Calculated properties

Within PBEsol, Li2HCl (space group R-3m) is found to have an electron band mass of 0.45 m_e. potassium sodium silver chloride (K4NaAgCl6) (space group Cmmm) was studied in PBE, where its electron band mass equals 0.52 m_e. indium gallium aluminum nitride (In2GaAl3N6) (space group P31m) was studied in r²SCAN, where its electron band mass equals 0.20 m_e. Within r2SCAN+D3(BJ), a sheet of HfSn2S5Se (space group Cm) (2 layers) is found to have an electron band mass of 1.05 m_e. A two-dimensional (2D) nanosheet of ordered MoS0.5Se1.5 (space group Cm) (number of layers: 3) was studied in optB88-vdW, where its electron band mass equals 0.60 m_e. Within LDA, Sb2S3 (space group C2/m) is found to have an electron band mass of 0.26 m_e. MgSn2Br6 (space group P-31m) was studied in PBEsol, where its electron band mass equals 0.33 m_e. Mg2WMoO8 (space group C2) was studied in r²SCAN (remark: doubtful), where its electron band mass equals 6.09 m_e. ordered In0.25Al0.375Ga0.375As (space group C2) was studied in r²SCAN, where its electron band mass equals 0.09 m_e. Within PBE, MgGe2O5 (space group P-1) is found to have an electron band mass of 0.29 m_e. Within PBE+D3(BJ), a two-dimensional (2D) nanosheet of ordered Sn0.75Ge0.25S0.25Se1.75 (space group Pm) (number of layers: 2) (remark: doubtful) is found to have an electron band mass of 0.32 m_e. Within LDA, ordered AlP0.5As0.5 (space group R3m) is found to have an electron band mass of 0.34 m_e. ordered Zr0.25Ti0.75PdSn (space group P-43m) was studied in r²SCAN, where its electron band mass equals 0.83 m_e. ordered W0.5Mo0.5Te2 (space group Pmmn) was studied in LDA (remark: doubtful), where its electron band mass equals 0.49 m_e. In3Se2S (space group Cm) was studied in r2SCAN+D3(BJ), where its electron band mass equals 0.14 m_e. Within PBEsol, Cs2H4AsPO8 (space group Pm) is found to have an electron band mass of 0.64 m_e. SiS2 (space group P42/nmc) was studied in r2SCAN+D3(BJ), where its electron band mass equals 0.39 m_e. h-ScN was studied in PBE, where its electron band mass equals 0.37 m_e. Within r²SCAN, ordered Hf0.25Zr0.75O2 (space group P1) is found to have an electron band mass of 1.46 m_e. Within LDA, ordered MoS1.5Se0.5 (space group Pm) (remark: doubtful) is found to have an electron band mass of 0.65 m_e. Within PBE, Sc2AlIn2GaN6 (space group C2) (remark: doubtful) is found to have an electron band mass of 0.64 m_e. Within LDA, ordered Na3.5Li0.5B2O5 (space group P1) is found to have an electron band mass of 0.54 m_e. Mg2BiSb3O12 (space group Cmm2) was studied in LDA, where its electron band mass equals 0.26 m_e. yttrium scandium aluminum nitride (YScAl2N4) (space group Pmm2) was studied in PBEsol, where its electron band mass equals 0.34 m_e.